DFT results

When ordered Sc0.5Al0.5N (R3m, rhombohedral) (-1.6% uniaxial deformation along [1-100]) is calculated with DFT (PBEsol), the mean lateral strain ε_lat is 0.474 %.
When cadmium carbonate (CdCO3) (R-3c, rhombohedral) (constrained to the ZnCO3 lattice) is calculated with HSE06@PBE, the calculated minimum direct band gap is 6.311 eV.